First-principles data

When Al_Si (site 2 of 3) in trigonal SnSiGe2 in P3m1 (1 in 9) is calculated with PBE, the computed electronic gap between occupied and empty levels is 0.000 eV.